{"compound": "gas-phase protolysis SiH(N(CH3)2)(OH)2 + H2O → Si(N(CH3)2)(OH)3 + H2", "method": "ωB97X-D3(BJ)", "distance between the newly bonded Si and O atoms in the first product [Å]": 1.64, "Mayer bond order between the newly bonded Si and O atoms in the first product": 1.25, "Hirshfeld partial charge on the Si atom of the first product [e]": 0.54, "newly formed H–H bond length in the second product [Å]": 0.76, "MBO(H–H) for the new bond in product 2": 1.00}
{"compound": "Janus 2H WSSe monolayer (no substrate) with substitutional Te_Se", "method": "r2SCAN+rVV10", "remark": "not checked against measurements", "neutral-defect formation energy with μ_Te and μ_Se from solid Te and solid Se [eV]": 1.00}
{"compound": "α-quartz silica", "system": "O_i–Hf_Si center, lowest-energy structure taken separately for each charge", "method": "DD-r2SCAN", "remark": "the supercell may bias an open shell's anisotropy; not checked against measurements", "linear strain dependence of the formation energy under in-plane biaxial tension on (001), defect charge -1, Fermi level pinned at the valence band edge [meV/%]": -131, "dE_f/dε for uniaxial stress ∥ [100] (ε > 0 in tension, q = -1, EF = E_VBM, min. over orientations) [meV/%]": -98, "maximum strain derivative of the defect formation energy over orientations, uniaxial tension along [100], charge state -1, Fermi level at the VBM [meV/%]": -3}
{"compound": "Ir(CH2CHCHCH)* → Ir* + CH2CHCHCH* on the Ir(100) surface", "method": "rev-vdW-DF2", "d(Ir–C) at the transition state for the bond being cleaved [Å]": 2.57, "magnitude of the TS imaginary frequency with the slab atoms held fixed [cm⁻¹]": 268, "net Bader charge on the adsorbate in the activated complex [e]": -0.30, "ZPE(TS) − ZPE(reactant state) [eV]": -0.01}
{"compound": "diamond(111), with one H on each top C atom, after adsorbing 2.3 H per nm²", "system": "removal of one surface atom as CH2(g), lateral cell area of 0.88 nm²", "method": "HSE06//r2SCAN+rVV10", "remark": "not checked against measurements; a rebuilt layer, which a real surface needn't reach; an upper bound", "lowest removal energy found among the sites, with any ligands supplied by the surface [eV]": 5.66}
{"compound": "amorphous SiO2 with one OH group to six Si (modelled as Si36O75H6)", "system": "reaction Si-OH + H2S → Si-SH + H2O of one molecule with one Si-OH bond, at one 1.61 Å bond picked as typical, with the attacked Si bonded to 4 O, and the leaving O to 1 H and 1 Si at an angle of 120° to the bond", "method": "rev-vdW-DF2 on r2SCAN+rVV10 geometries", "remark": "not checked against measurements; the glass is a bond-switching model", "ΔE(free molecule + empty glass → pre-reaction complex) [eV]": -0.43}
{"compound": "an extra Sn atom in hydrogenated amorphous silicon carbonitride (SiCN:H) with 21% H", "system": "charge +2, Fermi level at mid-gap, mean over cells' lowest sites", "method": "DD-PBE0 on r2SCAN geometries", "remark": "not checked against measurements; the glass is a bond-switching model; the guest binds to a flaw of the glass in some cells; the glass settled further in some cells", "solution energy relative to a free Sn atom [eV]": -1.24}
{"compound": "hexagonal lanthanum oxide", "space_group": "P-3m1", "system": "Ge_La–Ge_La center, charge +1, spin 1/2, about C1 symmetry, nucleus: O with 1 Ge at 1.80 Å and 3 La at 2.52 to 2.72 Å, 1.8 Å from the atom with the most spin, mean of 2 alike", "method": "HSE06", "remark": "this charge is never the stable one", "local p-channel spin population (PAW-sphere projection) [electrons]": 0.080}
{"compound": "Al(CH3)2Cl* → Al(CH3)Cl* + CH3* on PF3-precovered (3.3 nm⁻²) Al/Co-terminated CoAl(110)", "system": "simulation cell of 0.91 nm² in the surface plane", "method": "rev-vdW-DF2", "d(Al–C) at the transition state for the bond being cleaved [Å]": 2.17, "magnitude of the TS imaginary frequency with the slab atoms held fixed [cm⁻¹]": 81, "net Bader charge on the adsorbate in the activated complex [e]": 0.02, "ZPE(TS) − ZPE(reactant state) [eV]": 0.00}
{"compound": "single Ta atom adsorbed on the Cu(100) surface at a biaxial tensile strain of 1.5%", "method": "RPBE", "remark": "the same calculation in r2SCAN+rVV10 missed its lab check on metal adatoms; functionals disagree on its spin", "adatom adsorption energy, E_ads = E(slab+atom) − E(slab) − E(atom) [eV]": -3.854}
{"compound": "gas-phase ligand exchange between RhCl(PF3)2 and SiH2I2 to form RhI(PF3)2 and SiH2ClI", "method": "ωB97X-D3(BJ)", "entropy of activation at 298 K and 1 bar (singlet pathway, from separated reactants) [J/(mol K)]": -199.6, "ΔZPVE from the separated reactants to the singlet TS [kJ mol⁻¹]": 3.6}
{"compound": "wurtzite aluminum nitride", "system": "Mg_Al–C_N center, charge -1, spin 1/2, about C3v symmetry, nucleus: N with 4 Al at 1.88 to 1.92 Å, 2.94 Å from the atom with the most spin, mean of 3 alike", "method": "HSE06", "¹⁴N isotropic hyperfine coupling constant [MHz]": 6.81, "¹⁴N dipolar HFCC A_dip (A∥ = A_iso + 2A_dip) [MHz]": 2.14, "e²Qq/h (¹⁴N) [MHz]": 0.12, "electric field gradient asymmetry parameter": 0.07, "spin density integrated over the atom's Voronoi cell [electrons]": 0.039, "l = 0 projected spin population in the atom's PAW sphere [electrons]": 0.003}
{"compound": "CH3CHCH2 adsorbate on the silicon-terminated (111) face of CoSi2 already covered by 16.1 additional silicon atoms per square nanometer", "system": "simulation cell of 1.12 nm² in the surface plane", "method": "optB88-vdW//rev-vdW-DF2", "remark": "the same calculation in rev-vdW-DF2 missed its lab check on clean surfaces", "adsorption energy (negative values indicate binding) [eV]": -1.25, "ΔE_ads relative to the clean surface (positive = weaker adsorption) [eV]": -0.72}
{"compound": "near-interface hydrogen interstitial in a-Al2O3/ML-MoS2", "system": "distance to interface 1 = 2.4 Å, in a-Al2O3, CN(O) = 1 at q = +1, CN(H) = 1 at q = -1", "method": "TASK", "remark": "one site in one model; shallow levels aren't counted; its depth differs with its charge", "equilibrium defect charge for any Fermi-level position within the band gap of monolayer MoS2 [e]": 1}
{"compound": "bromellite (beryllium oxide)", "system": "V_Be, total magnetization (μB): 2 for q = 0, 1 for q = -1", "method": "r2SCAN", "remark": "this method missed its lab check", "acceptor ionization energy (0/-) [eV]": 1.12, "transition level ε(0/-) measured down from the CBM [eV]": 7.44}
{"compound": "Ba-doped tetragonal (P42/nmc) Hf0.25Zr0.75O2 with Ba on 3.12% of cation sites and compensating vacancies on 1.56% of O sites", "system": "fully relaxed, single Zr24Hf7BaO63 SQS", "method": "PBEsol", "remark": "not checked against measurements", "smallest of the three pseudocubic lattice parameters [Å]": 5.096, "middle pseudocubic lattice parameter [Å]": 5.102, "max(apc, bpc, cpc) [Å]": 5.172}
{"compound": "diamond-cubic germanium", "space_group": "Fd-3m", "system": "N_Ge–C_Ge center, at the measured lattice, charge 0, C3v symmetry, local vibrational mode: the 3rd highest of 3", "method": "r2SCAN", "remark": "the cell may be too small", "harmonic vibrational frequency [cm⁻¹]": 325, "ω_harm (64-site cell, 1 k-point) [cm⁻¹]": 328, "ω_harm (¹²C → ¹³C at the defect's C) [cm⁻¹]": 315, "harmonic vibrational frequency with the defect's ¹⁴N replaced by ¹⁵N [cm⁻¹]": 325}
{"compound": "clean Nb(110)", "system": "ordered monolayer of the thiol C4H10S (R-SH → RS* + ½ H2, R = butyl), surface density 5.21 molecules per nm², 2 in each cell", "method": "rev-vdW-DF2", "remark": "not checked against measurements", "energy change per molecule on reaction of the gas with the uncoated surface (negative if energy is released) [eV]": -2.82, "area-normalized reaction energy with respect to the uncoated substrate and the vapor (negative values favorable) [eV/nm²]": -14.7, "φ (uncoated substrate) [eV]": 4.71}
{"compound": "amorphous oxide with a metal composition of In:Ga:Zn = 3:1:1", "system": "Ga atom (bonded to 4 O; 2.38 Å from the defect) at interstitial H (charge -1; as a hydroxyl; nearest metals Ga at 2.4 Å, Ga at 2.4 Å, In at 3.0 Å, In at 3.0 Å and Zn at 3.3 Å)", "method": "r2SCAN", "remark": "not checked against measurements; a learned potential made the glass; metals trap two of the electrons, and in HSE06 such forms are almost never as stable as charge +1; includes a lasting rearrangement of the glass; without the cell's charged background, about 0.2 eV higher per unit of positive charge; with the core hole its sign may differ", "initial-state chemical shift of the Ga 1s binding energy from its mean in the defect-free film [eV]": 0.14, "initial-state Ga 1s core-level binding energy shift relative to the same atom in the defect-free structure [eV]": -0.22}
{"compound": "amorphous Ga-Zn mixed oxide with a molar Ga-to-Zn ratio of 2:1", "system": "O atom (bonded to 2 Ga and 1 Zn; 3.47 Å from the defect) at an O vacancy (charge +2; the missing O was bonded to 2 Ga and 1 Zn; nearest metals Zn at 2.6 Å, Zn at 3.0 Å, Ga at 3.1 Å, Ga at 3.2 Å and Ga at 3.6 Å)", "method": "r2SCAN", "remark": "such values missed their lab check; a learned potential made the glass", "¹⁷O NMR quadrupolar coupling parameter C_Q [MHz]": 5.31, "quadrupolar asymmetry parameter ηQ": 0.49}
{"compound": "rhodium", "space_group": "Fm-3m", "system": "randomly placed V atoms on Rh sites, c = 12.0/100 per lattice site", "method": "LDA on PBEsol geometries", "density of states at the Fermi level [states/(eV atom)]": 1.1}
{"compound": "reaction Ti(C6H6)* → Ti(cyclo[CCHCHCHCHCH])* + H* on Si/Ti-terminated Ti5Si3(0001)", "method": "rev-vdW-DF2", "remark": "the program warned about an electronic state", "d(C–H) at the transition state for the bond being cleaved [Å]": 1.55, "magnitude of the TS imaginary frequency with the slab atoms held fixed [cm⁻¹]": 1220, "ZPE(TS) − ZPE(reactant state) [eV]": -0.09}
{"compound": "aqueous-phase Si–H hydrolysis of SiH(OH)2-H by H2O", "system": "pure water, 3 explicit water molecules added, via the associative pathway", "method": "ωB97M-V/SMD//B3LYP-D4", "remark": "this method missed its lab check", "ΔE_elec of the reactant complex vs. separated reactants [kJ mol⁻¹]": -34.4, "TS1 electronic energy relative to infinitely separated reactants (Si-O bond forming, H transferring) [kJ mol⁻¹]": 33.2, "ΔEel(separated reactants → intermediate adduct) [kJ mol⁻¹]": 28.6, "TS2 electronic energy referenced to the free reactants (Si-H bond-breaking and H-transfer step) [kJ mol⁻¹]": 57.7, "electronic energy change from the isolated reactants to the product complex [kJ mol⁻¹]": -100.7}
{"compound": "gaseous SiCl2Br2", "system": "name: dibromodichlorosilane", "method": "binary-encounter-Bethe (BEB) theory on G0W0 levels//ωB97X-D3(BJ)", "remark": "this method missed its lab check", "peak electron-impact TICS [Å²]": 17.4}
{"compound": "the aqueous cleavage of the Si-N bond of Si(NHSiH3)2(OH)-NHSiH3 (a cluster model of silicon nitride) by HF with H3PO4", "system": "3 further explicit waters, etchant at 1 mol/L, its parts already together, associative path", "method": "r2SCAN-D4/SMD//B3LYP-D4", "remark": "this method missed its lab check", "G_rel of intermediate 2 (adduct, 25 °C, reference: reactants at infinite separation) [kJ mol⁻¹]": 4.2}
{"compound": "adsorbed N2H4 on a bare monoclinic HfO2 (001) surface", "system": "adsorbed without dissociation, 0.95/nm²", "method": "r2SCAN+rVV10", "remark": "the surface is metastable, as it has a lower form", "slab deformation energy [eV]": 0.51, "distortion energy of the adsorbate, E_dist,ads [eV]": 0.06, "interaction energy between the deformed adsorbate and the deformed surface [eV]": -2.70, "Ec^nl contribution to E_ads [eV]": -0.27, "change in zero-point energy upon adsorption [eV]": 0.13, "highest harmonic wavenumber of the adsorbate [cm⁻¹]": 3499}
{"compound": "•N≡Ga3 dangling bond with an added F, near the interface of Al2O3 on GaN(0001)", "system": "at a depth of 1.3 Å in GaN, measured from interface 2 between its N face (000-1) and Al2O3", "method": "r2SCAN", "remark": "one site in one model; the site was built around H, so may be tight; a lower structure may be missing; the passivant doesn't stay bonded at the defect; the defect moves or rebonds away from this site; its depth differs with its charge; not checked against measurements", "E_bind(F) (isolated-atom reference, exothermic positive, EF = E_CBM of GaN) [eV]": 3.74}
{"compound": "LiNbO3-type lithium tantalate", "system": "vanadium on the Ta site", "method": "HSE06", "remark": "a charge may not be stable; a further charge may be stable; this method missed its lab check", "lower limit of the stable charge states [e]": -3}
{"compound": "Si2H6 adsorbate on the silicon-terminated (111) face of NiSi2 already covered by 15.6 additional silicon atoms per square nanometer", "system": "simulation cell of 1.15 nm² in the surface plane", "method": "r2SCAN+rVV10//rev-vdW-DF2", "remark": "the same calculation in rev-vdW-DF2 missed its lab check on clean surfaces", "adsorption energy (negative values indicate binding) [eV]": -0.32, "ΔE_ads relative to the clean surface (positive = weaker adsorption) [eV]": 0.03}
{"compound": "the reaction Hf(N(CH3)2)(NH2)(Cp)* → Hf(HN(CH3)2)Cp(NH)* on Hf/N-terminated HfN(100)", "method": "harmonic transition-state theory on RPBE//rev-vdW-DF2", "log₁₀ of the forward rate constant kf (s⁻¹) at 200 °C": -4.6, "log₁₀ of the forward rate constant kf (s⁻¹) at 300 °C": -1.5, "log₁₀ of the forward rate constant kf (s⁻¹) at 400 °C": 0.8, "log10 of the reverse rate constant in s⁻¹ at 300 °C": 7.6}
{"compound": "CH3C(CH2)CH3 adsorbed on Al/Cu-terminated θ-CuAl2(101)", "method": "rev-vdW-DF2", "remark": "this method missed its lab check", "adsorption energy (negative values indicate binding) [eV]": -0.47, "formation energy w.r.t. CH4(g) + H2(g) [eV]": 2.83}
{"compound": "amorphous In-Zn mixed oxide with a molar In-to-Zn ratio of 1:1", "system": "In atom (bonded to 4 O; to 6 O without the defect; 2.72 Å from the defect) at an O vacancy (charge +2; the missing O was bonded to 4 In; nearest metals In at 2.3 Å, In at 2.5 Å, In at 2.7 Å, In at 2.8 Å and Zn at 3.1 Å)", "method": "r2SCAN", "remark": "such values missed their lab check, which had only other elements; a learned potential made the glass; includes a lasting rearrangement of the glass", "QCC C_Q for In-115 [MHz]": 286, "quadrupolar asymmetry parameter ηQ": 0.42}